Simulation summary

ZrSiO4 (I4_1/amd), complex formed by F substituting for O and an O vacancy defect, charge 0, spin 1/2, about Cs symmetry, nucleus: F with 2 Zr at 2.09 to 2.28 Å and 1 Si at 2.33 Å, part of the defect, 2.33 Å from the atom with the most spin / DD-PBE0 on HSE06 geometries (remark: this charge is never the stable one) / isotropic ¹⁹F hyperfine coupling a 398 MHz / axial ¹⁹F hyperfine coupling b (A∥ = a + 2b) 46.7 MHz / net spin on the atom (in its Voronoi cell) 0.056 electrons
wet-chemical scission of the organosilicate low-k model compound Si(OSiH3)(CH3)2–OSiH3 at its Si–O bond by HF combined with H3PO4 in aqueous medium, with 3 extra water molecules treated explicitly, 1 mol L⁻¹ preassembled etchant, via an associative pathway / ωB97M-V/SMD//B3LYP-D4 (remark: this method missed its lab check; in ωB97M-V/SMD it lies below a neighboring minimum, so is no barrier from that side) / Gibbs energy of the second transition state relative to the separated reactants (Si-O breaks and H transfer, 25 °C) 79.4 kJ/mol
β-Ga2O3, complex formed by N substituting for O and a Ga vacancy defect, 4 O around the Ga site (mean 1.84 Å) and 3 Ga around the O site (mean 1.87 Å), M = 1 μ_B for charge -1, 0 μ_B for charge -2, charge -2 in its metastable form / DD-r2SCAN (remark: one charge is never the lowest (negative U); such values missed their lab check) / relaxation energy (charge -1, from the geometry of charge -2) 1.92 eV / Huang Rhys factor (charge -1, from the geometry of charge -2) 68 / effective phonon energy (charge -1, along the -1/-2 configuration coordinate) 25 meV / relaxation energy (charge -2, from the geometry of charge -1) 1.66 eV / Huang Rhys factor (charge -2, from the geometry of charge -1) 50 / effective phonon energy (charge -2, along the -1/-2 configuration coordinate) 29 meV
bare InP (110) substrate, surface P atom (bonded to 3 In, and to Si of the adsorbate; 0.4 Å below the adsorbate-free surface's top heavy atom) beside reacted SiHCl3 (split into Cl2HSi (on P) and Cl (on In)), adsorption density 0.68 nm⁻² / PBEsol ΔSCF on r2SCAN+rVV10 geometries (remark: its lab check passed, but had no case like this; other products may be lower) / core-level P 2p3/2 binding energy (from the vacuum level of the adsorbate-free surface, calibrated to one measured line) 134.14 eV / core-level P 2p3/2 binding-energy shift (relative to the substrate's own line) 0.63 eV